Simulation summary

Q: What does r2SCAN+rVV10 give for the etch step (*Si)2SiCl2 → the surface without it + SiCl2(g) (SiCl2 leaving; once the site has reacted with 1 HCl) on Si(100)-(2×1) slab fully Cl-capped at the dimers, one Cl per dimer atom (A = 1.18 nm² per surface cell) (remark: includes the strain of a crowded layer)?
A: The Si-Si distance at the transition state (a bond that the reaction breaks, shorter of two) is 2.86 Å, the Si-Si distance at the transition state (a bond that the reaction breaks, longer of two) is 4.35 Å and the lower bound on the transition state's imaginary frequency is 36 cm-1.